compound, space group, method, result
Ba3Ir4Sn4, "I-43m, #217", DFT-r2SCAN, n(Sn 5p) per atom summed over filled states 3.1; mean energy of the filled tin 5p states measured from the Fermi level -2.69 eV
K2GeSe4, P21/c, r2SCAN+rVV10, n(K 3p) per atom summed over filled states 6.0; occupied K 3p band center relative to the valence band maximum -13.04 eV; n(Ge 4s) per atom summed over filled states 1.3; occupied Ge 4s band center relative to the valence band maximum -9.15 eV; n(Ge 4p) per atom summed over filled states 2.3; n(Se 4p) per atom summed over filled states 4.6
NaBiSe2, "R-3m, #166", r2SCAN+rVV10, n(Bi 6s) per atom summed over filled states 2.0; occupied Bi 6s band center relative to the valence band maximum -9.84 eV; n(Bi 6p) per atom summed over filled states 2.3; n(Se 4p) per atom summed over filled states 4.8; occupied Se 4p band center relative to the valence band maximum -1.77 eV
double perovskite Sr2YIrO6, "P21/c, #14", DFT-r2SCAN, n(Y 4d) per atom summed over filled states 1.4; mean energy of the filled yttrium 4d states measured from the Fermi level -4.02 eV; n(Ir 5d) per atom summed over filled states 6.3; mean energy of the filled iridium 5d states measured from the Fermi level -4.69 eV; n(O 2p) per atom summed over filled states 5.0; mean energy of the filled oxygen 2p states measured from the Fermi level -3.63 eV
TlAuCl4, C2/c, r2SCAN+rVV10, n(Tl 6s) per atom summed over filled states 2.0; occupied Tl 6s band center relative to the valence band maximum -2.63 eV; n(Tl 6p) per atom summed over filled states 0.7; n(Au 5d) per atom summed over filled states 9.0; occupied Au 5d band center relative to the valence band maximum -3.93 eV; n(Cl 3p) per atom summed over filled states 5.3
MgCrV(PO4)2F2, "P-1, #2", r2SCAN+U, n(Cr 3d) per atom summed over filled states 4.0; occupied Cr 3d band center relative to the valence band maximum -3.59 eV; n(V 3d) per atom summed over filled states 3.0; occupied V 3d band center relative to the valence band maximum -2.20 eV; n(P 3p) per atom summed over filled states 1.0; occupied P 3p band center relative to the valence band maximum -6.51 eV
HfCuGa, "P63mc, #186", DFT-r2SCAN, n(Ga 4p) per atom summed over filled states 2.8; mean energy of the filled gallium 4p states measured from the Fermi level -2.78 eV
Th2Ni7, R-3m, DFT-r2SCAN, n(Th 6d) per atom summed over filled states 3.1; mean energy of the filled thorium 6d states measured from the Fermi level -3.12 eV; n(Th 5f) per atom summed over filled states 0.7; mean energy of the filled thorium 5f states measured from the Fermi level -2.05 eV; n(Ni 3d) per atom summed over filled states 8.8; mean energy of the filled nickel 3d states measured from the Fermi level -2.04 eV
TiCoPdAl, "F-43m, #216", DFT-r2SCAN, n(Ti 3d) per atom summed over filled states 2.9; mean energy of the filled titanium 3d states measured from the Fermi level -2.38 eV; n(Co 3d) per atom summed over filled states 7.8; mean energy of the filled cobalt 3d states measured from the Fermi level -2.45 eV; n(Pd 4d) per atom summed over filled states 9.2; mean energy of the filled palladium 4d states measured from the Fermi level -4.44 eV
Mn3RhPt4, "Cmmm, #65", DFT-r2SCAN, n(Mn 3d) per atom summed over filled states 5.5; mean energy of the filled manganese 3d states measured from the Fermi level -3.02 eV; n(Rh 4d) per atom summed over filled states 8.4; mean energy of the filled rhodium 4d states measured from the Fermi level -2.30 eV; n(Pt 5d) per atom summed over filled states 9.0; mean energy of the filled platinum 5d states measured from the Fermi level -3.52 eV
LaY2In9, P4/mmm, DFT-r2SCAN, n(La 5d) per atom summed over filled states 2.5; mean energy of the filled lanthanum 5d states measured from the Fermi level -2.17 eV; n(La 4f) per atom summed over filled states 0.1; mean energy of the filled lanthanum 4f states measured from the Fermi level -1.09 eV; n(Y 4d) per atom summed over filled states 2.3; mean energy of the filled yttrium 4d states measured from the Fermi level -2.13 eV
DyAgGe, "P-62m, #189", DFT-r2SCAN, n(Dy 5d) per atom summed over filled states 2.2; mean energy of the filled dysprosium 5d states measured from the Fermi level -2.67 eV; n(Ag 4d) per atom summed over filled states 9.7; mean energy of the filled silver 4d states measured from the Fermi level -5.34 eV; n(Ge 4s) per atom summed over filled states 1.4; mean energy of the filled germanium 4s states measured from the Fermi level -8.88 eV
SrSc2Te4, "Pnma, #62", r2SCAN+rVV10, n(Sc 3d) per atom summed over filled states 1.7; n(Te 5s) per atom summed over filled states 1.8; occupied Te 5s band center relative to the valence band maximum -10.81 eV; n(Te 5p) per atom summed over filled states 4.9; occupied Te 5p band center relative to the valence band maximum -2.41 eV
Ag4Au4Sn, "I4/mmm, #139", DFT-r2SCAN, n(Ag 4d) per atom summed over filled states 9.9; mean energy of the filled silver 4d states measured from the Fermi level -4.88 eV; n(Au 5d) per atom summed over filled states 9.8; mean energy of the filled gold 5d states measured from the Fermi level -4.44 eV; n(Sn 5s) per atom summed over filled states 1.7; mean energy of the filled tin 5s states measured from the Fermi level -7.60 eV
K3Yb(SO4)3, "Cc, #9", DFT-r2SCAN, n(S 3p) per atom summed over filled states 1.2; occupied S 3p band center relative to the valence band maximum -5.99 eV; n(O 2p) per atom summed over filled states 4.9; occupied O 2p band center relative to the valence band maximum -2.68 eV
Ni2Pd5, "C2/c, #15", DFT-r2SCAN, n(Ni 3d) per atom summed over filled states 8.6; mean energy of the filled nickel 3d states measured from the Fermi level -2.36 eV; n(Pd 4d) per atom summed over filled states 9.3; mean energy of the filled palladium 4d states measured from the Fermi level -2.77 eV
Sc5Pd6In, Immm, DFT-r2SCAN, n(Sc 3d) per atom summed over filled states 1.7; mean energy of the filled scandium 3d states measured from the Fermi level -2.50 eV; n(Pd 4d) per atom summed over filled states 9.3; mean energy of the filled palladium 4d states measured from the Fermi level -3.62 eV; n(In 5s) per atom summed over filled states 1.2; mean energy of the filled indium 5s states measured from the Fermi level -6.14 eV
Ni5P6TeO24, "R3, #146", r2SCAN+U, n(Te 5p) per atom summed over filled states 1.3; occupied Te 5p band center relative to the valence band maximum -8.40 eV; n(O 2p) per atom summed over filled states 5.0; occupied O 2p band center relative to the valence band maximum -3.35 eV
Rh5Zn2SiB2, "P4/mbm, #127", DFT-r2SCAN, n(Rh 4d) per atom summed over filled states 8.4; mean energy of the filled rhodium 4d states measured from the Fermi level -3.37 eV; n(Zn 3d) per atom summed over filled states 10; mean energy of the filled zinc 3d states measured from the Fermi level -7.54 eV; n(Si 3p) per atom summed over filled states 2.7; mean energy of the filled silicon 3p states measured from the Fermi level -4.90 eV
Ti3Zn2O, "P4132, #213", DFT-r2SCAN, n(Ti 3d) per atom summed over filled states 3.0; mean energy of the filled titanium 3d states measured from the Fermi level -1.71 eV; n(Zn 3d) per atom summed over filled states 9.9; mean energy of the filled zinc 3d states measured from the Fermi level -7.37 eV; n(O 2p) per atom summed over filled states 4.9; mean energy of the filled oxygen 2p states measured from the Fermi level -7.17 eV
Rb3TlF6, "I4/mmm, #139", DFT-r2SCAN, n(Rb 4p) per atom summed over filled states 6.0; occupied Rb 4p band center relative to the valence band maximum -8.41 eV; n(Tl 6s) per atom summed over filled states 0.6; occupied Tl 6s band center relative to the valence band maximum -4.73 eV; n(Tl 6p) per atom summed over filled states 0.5; occupied Tl 6p band center relative to the valence band maximum -2.60 eV
Mo3P2, Pnma, DFT-r2SCAN, n(Mo 4d) per atom summed over filled states 5.4; mean energy of the filled molybdenum 4d states measured from the Fermi level -2.92 eV; n(P 3p) per atom summed over filled states 3.4; mean energy of the filled phosphorus 3p states measured from the Fermi level -4.99 eV
LaTiF7, "P21/c, #14", DFT-r2SCAN, n(F 2p) per atom summed over filled states 5.5; occupied F 2p band center relative to the valence band maximum -1.41 eV
C25H25BrO5, "P1, #1", r2SCAN+rVV10, n(Br 4p) per atom summed over filled states 5.0; occupied Br 4p band center relative to the valence band maximum -2.01 eV
LaCuZn, "P-62m, #189", DFT-r2SCAN, n(La 5d) per atom summed over filled states 2.6; mean energy of the filled lanthanum 5d states measured from the Fermi level -2.04 eV; n(La 4f) per atom summed over filled states 0.2; mean energy of the filled lanthanum 4f states measured from the Fermi level -1.46 eV; n(Cu 3d) per atom summed over filled states 9.7; mean energy of the filled copper 3d states measured from the Fermi level -3.37 eV
Na3In(PO4)2, "C2/m, #12", DFT-r2SCAN, n(In 5s) per atom summed over filled states 0.5; occupied In 5s band center relative to the valence band maximum -6.35 eV; n(In 5p) per atom summed over filled states 0.8; occupied In 5p band center relative to the valence band maximum -4.86 eV; n(P 3p) per atom summed over filled states 1.1; occupied P 3p band center relative to the valence band maximum -4.92 eV
BaRuIrB2, "I-4m2, #119", DFT-r2SCAN, n(Ba 5p) per atom summed over filled states 6.0; mean energy of the filled barium 5p states measured from the Fermi level -13.77 eV; n(Ru 4d) per atom summed over filled states 7.4; mean energy of the filled ruthenium 4d states measured from the Fermi level -2.80 eV; n(Ir 5d) per atom summed over filled states 7.9; mean energy of the filled iridium 5d states measured from the Fermi level -3.63 eV
Mn(AsF6)2 (manganese(II) hexafluoroarsenate), "I-42d, #122", r2SCAN+U, n(F 2p) per atom summed over filled states 5.5; occupied F 2p band center relative to the valence band maximum -3.23 eV
Sc3IrPd2Al3, "P-62m, #189", DFT-r2SCAN, n(Sc 3d) per atom summed over filled states 1.7; mean energy of the filled scandium 3d states measured from the Fermi level -2.07 eV; n(Ir 5d) per atom summed over filled states 8.1; mean energy of the filled iridium 5d states measured from the Fermi level -3.14 eV; n(Pd 4d) per atom summed over filled states 9.3; mean energy of the filled palladium 4d states measured from the Fermi level -3.80 eV
HfS2I2, C2/m, r2SCAN+rVV10, n(Hf 5d) per atom summed over filled states 2.8; n(S 3p) per atom summed over filled states 4.2; occupied S 3p band center relative to the valence band maximum -3.23 eV; n(I 5p) per atom summed over filled states 5.2; occupied I 5p band center relative to the valence band maximum -1.87 eV
EuPaP2, "R-3m, #166", DFT-r2SCAN, n(Eu 5d) per atom summed over filled states 1.7; n(Eu 4f) per atom summed over filled states 6.8; mean energy of the filled europium 4f states measured from the Fermi level -0.39 eV; n(Pa 6d) per atom summed over filled states 2.9; n(Pa 5f) per atom summed over filled states 1.5; mean energy of the filled protactinium 5f states measured from the Fermi level -1.58 eV
Zr3In, I4/mmm, DFT-r2SCAN, n(Zr 4d) per atom summed over filled states 3.1; mean energy of the filled zirconium 4d states measured from the Fermi level -1.41 eV; n(In 5s) per atom summed over filled states 1.1; mean energy of the filled indium 5s states measured from the Fermi level -6.26 eV; n(In 5p) per atom summed over filled states 2.5; mean energy of the filled indium 5p states measured from the Fermi level -2.35 eV